Simulation summary

DFT (PBEsol) predicts that Mg<sub>2</sub>Al<sub>3</sub>GaTe<sub>8</sub> [C2, No. 5] has a formation energy of -0.5 eV per atom.
r2SCAN meta-GGA predicts that SnBi<sub>2</sub>ZrO<sub>6</sub> [R3, No. 146] has an electron effective mass of 0.64 electron masses.
DFT (PBEsol) gives Al<sub>2</sub>NbVO<sub>8</sub> [Pmma, No. 51] (biaxially strained by +2.4% in the (001) plane) a volume of 12 Å³ per atom.
r2SCAN meta-GGA gives K<sub>3</sub>MoO<sub>4</sub> [I-43m, No. 217] a formation energy of -1.9 eV per atom.
HSE12s predicts that InCu<sub>5</sub>Sn<sub>2</sub> [Pmm2, No. 25] has a density of states within about 0.2 eV of the Fermi level of 0.226 states/eV per atom.
DFT (PBEsol) gives Cu<sub>2</sub>CdIn<sub>2</sub>Se<sub>5</sub> [Cm, No. 8] (biaxially strained by -1.6% in the (001) plane) a volume of 25 Å³ per atom.
revTPSS gives PtAu<sub>5</sub> [P-62m, No. 189] (ε_[1-100] = -3%, uniaxial) a density of states within about 0.2 eV of the Fermi level of 0.328 states/eV per atom.
SevenNet-0 (machine-learned potential) predicts that Ba<sub>2</sub>RuZnN [P4/mmm, No. 123] (remark: without LO-TO splitting) has a highest zone-center phonon of 514 cm⁻¹.
SevenNet-0 (machine-learned potential) predicts that Co<sub>2</sub>CuAl<sub>3</sub> [P3m1, No. 156] has an elastic constant C44 of 28.11 GPa, a Poisson's ratio (Hill average) of 0.358, a longitudinal speed of sound in a polycrystal of 5.492 km/s, a transverse speed of sound in a polycrystal of 2.584 km/s and an elastic Debye temperature of 363.4 K.
r2SCAN meta-GGA gives gallium antimonate [C2/m, No. 12] a volume of 12 Å³ per atom.
DFT (PBEsol) predicts that Ti3IrNi3Si5 [R3m] has a volume of 15 Å³ per atom.
DFT (PBEsol) gives wurtz-stannite MgCu<sub>2</sub>SiS<sub>4</sub> a hole mass (harmonic mean over directions) of 0.746 m_e.
HLE16 gives SrTiIrGa [F-43m, No. 216] a hole mass (harmonic mean over directions) of 0.404 m_e.
PET-OMat-S (machine-learned potential) predicts that YZn<sub>2</sub>Ga [Cmcm, No. 63] has a volume of 19 Å³ per atom.
optPBE-vdW gives aluminium niobate [P2<sub>1</sub>2<sub>1</sub>2, No. 18] (biaxially strained by +1% in the (100) plane) a calculated band gap of 2.3 eV.
DFT (PBEsol) predicts that Hf<sub>2</sub>ZrSiO<sub>8</sub> [P-42m, No. 111] (remark: doubtful) has a hole mass (harmonic mean over directions) of 2.734 m_e.